Computed values

Formula  Space group  System  Functional  Remark  Result  experiment
Co2GaRh3S8  R-3m  (01-12) surface  r²SCAN+rVV10  -  E_surf 1.02 J/m2  -
CsSbO₃  R3̄, rhombohedral  -  HSE  -  cell volume per atom 22.1 Å³ per atom  -
Al₆Cu₅LiSi₁₁P₂₀Se₄  P1, triclinic  -  HSE  -  ΔEf -0.44 eV per atom  -
W₄V  R3̄m, rhombohedral  (123̄5) facet  r²SCAN  -  E_surf 3.76 J/m2  -
PdPt2Se3  Pccm  -  HSE  -  computed Eg (direct) 0.82 eV; bandgap calculated with spin–orbit coupling (SOC) 0.48 eV; calculated density 10.31 g cm⁻³; energy above the convex hull of competing phases 106 meV atom⁻¹  -
Al3SnGeSb3  R3m  -  r²SCAN+rVV10  -  G-modulus 33 GPa; E-modulus 82 GPa  -
CdS  P4/nmm, tetragonal  -  G0W0 from r²SCAN  -  electron lifetime τ(Ec + 15 eV) from G_0W_0 0.63 fs  -
Li2GaGeO3N  Ama2  -  a calculation of effective masses (r²SCAN on HSE06's structure, without spin-orbit coupling)  -  magnitude of the exchange splitting of the conduction band edge 0.00 eV; vertical energy gap from the conduction band edge to the next band up 2.93 eV; minimum energy spacing between the highest and second-highest valence bands near the band edge 0.24 eV; hole effective mass in the lightest direction 1.80 m_0; hole effective mass in the heaviest direction 5.17 m_0; energy separation between the VBM and the opposite-spin valence band edge 0.00 eV  -
Ga₂In₇Ni₉  P6/mmm, hexagonal  -  r²SCAN  -  G-modulus 57 GPa; E-modulus 147 GPa  -
NbAlO₃  P6̄m2, hexagonal  -  r²SCAN  -  ΔEf -2.93 eV per atom  -
ThGd₂CaAs₄  P2/m, monoclinic  -  r²SCAN+rVV10  the magnetic order is undecided  net spin moment 1.75 μB/atom  -
half-Heusler MgAuSn  F-43m  -  r²SCAN  -  calculated density 8.46 g cm⁻³; energy above the convex hull of competing phases -66 meV atom⁻¹; cohesive energy per atom 3.27 eV per atom; density of states at the Fermi level 0.33 per eV per atom  -
BeB₂CN₄  I4̄2m, tetragonal  -  r²SCAN  -  ΔEf -0.89 eV per atom  -
B₂O₃  Pbcn, orthorhombic  temperature: 300, grain: 1000  Boltzmann equation in the hybrid HSE06  -  mean phonon thermal conductivity at 300 K from Boltzmann transport with the HSE06 hybrid functional 89.68 W/(m K); min. principal κL (300 K, BTE, HSE06) 86.35 W/(m K); highest-to-lowest directional ratio of lattice thermal conductivity κl at 300 K obtained by solving the BTE with HSE06 1.09; HSE06 mean relative line width of the phonon modes at 300 K from the Peierls-Boltzmann equation 0.37 %; relative coherence contribution to the lattice thermal conductivity at 300 K (BTE, HSE06) 0.58 %; HSE06 mean phonon thermal conductivity κph from the Boltzmann transport equation at 300 K and 1000 nm grain size 68.36 W/(m K)  B2O3 (amorphous): thermal conductivity 0.58 W/(m K) (300 K)
PdBr₂  P2₁/c, monoclinic  -  r²SCAN  -  G-modulus 7 GPa; E-modulus 18 GPa  -
Bi₃In₅  I4/mcm, tetragonal  -  r²SCAN+rVV10  -  calculated density 8.85 g cm⁻³; energy above the convex hull of competing phases 54 meV atom⁻¹; cohesive energy per atom 2.58 eV per atom; density of states at the Fermi level 0.49 per eV per atom  -
Mg₃Ca₂Li  P6₃/mmc, hexagonal  spin-orbit: if heavy  r²SCAN  -  electrical resistivity of a square nanowire 8 nm wide at 300 K (r2SCAN, with any SOC correction) 23.9 μΩ·cm; phonon-limited mass resistivity at 300 K 18.5 μΩ cm g/cm³  -
Y3HfInAlSi4  Pm  gap: HSE06, wavelength: 365, period: 100, width: 30, height: 150  r²SCAN, with independent particles  -  film RI at 365 nm 2.86; film extinction coefficient at 365 nm 3.11  -
pyroxmangite (MnSiO₃)  -  -  r²SCAN+U  the magnetic order is undecided  net spin moment 0.00 μB/atom  -
VS₂  I4̄2d, tetragonal  -  r²SCAN  -  G-modulus 11 GPa; E-modulus 25 GPa  -
ScPt6In  Fm-3m  -  r²SCAN  -  computed VBM–CBM gap 0.00 eV  -
Sn₂HgCu₅Te₄Se₄  P4̄2m, tetragonal  -  r²SCAN  -  incompressibility 57 GPa  -
Nb₂Ta₉HfC₆  P31m, trigonal  -  r²SCAN  -  calculated density 13.58 g cm⁻³; energy above the convex hull of competing phases 15 meV atom⁻¹; cohesive energy per atom 8.26 eV per atom; density of states at the Fermi level 0.18 per eV per atom  -
In₂Cu₂O₅  Pna2₁, orthorhombic  -  r²SCAN+U with independent particles and r²SCAN+U's gap, where absorption reaches 1 per μm  by direct transitions alone, 0.63 eV above the indirect gap  absorption onset (α = 1 μm⁻¹) 2.10 eV  -
Nb₂Ta₂CaNa₂O₈  P2/m, monoclinic  -  r²SCAN  -  ΔEf -2.66 eV per atom  -
CoFe2S3  Pmmn  (001) surface  r²SCAN  -  ionization potential 5.40 eV  -
Hf4Zr6Ir9AuGe2Sb8  Cm  (010) surface  r²SCAN+rVV10  -  WF 4.14 eV  -
rocksalt NaH  -  -  r²SCAN+rVV10  -  net spin moment 0.00 μB/atom  -
RnF₂  P6₃/mmc, hexagonal  -  HSE06+D3  -  cell volume per atom 26.2 Å³ per atom  -
rocksalt LaTe  Fm3̄m, cubic  -  r²SCAN+rVV10  -  calculated density 6.56 g cm⁻³; energy above the convex hull of competing phases -109 meV atom⁻¹; cohesive energy per atom 5.21 eV per atom; density of states at the Fermi level 0.69 per eV per atom  density 6.68 g/cm³ (cubic, theoretical density)
InAg₂BSe₄  I4̄, tetragonal  -  r²SCAN with the gap of HSE06, with independent particles  -  film extinction coefficient at 248 nm 1.27; film RI at 248 nm 2.81  -
Pt3Bi2Sb  P63/mmc  -  r²SCAN+rVV10  -  calculated density 14.10 g cm⁻³; energy above the convex hull of competing phases 13 meV atom⁻¹; cohesive energy per atom 4.64 eV per atom; density of states at the Fermi level 0.38 per eV per atom  -